Computed values

[r²SCAN on HSE06 geometries] wurtzite GaN (P6_3mc), N-site P neighboring N-site P (P_N–P_N), charge +1, spin 1/2, about Cs symmetry, nucleus: Ga with 3 N at 1.92 Å and 1 P at 2.29 Å, 2.29 Å from the atom with the most spin, mean of 2 alike (remark: this charge is never the stable one; the isotropic part lacks core polarization; in a test radical the isotropic part was over 25% off the all-electron value): ⁶⁹Ga isotropic hyperfine coupling = 37.5 MHz, anisotropic part (A∥ − a_iso)/2 of the ⁶⁹Ga hyperfine interaction = 21.8 MHz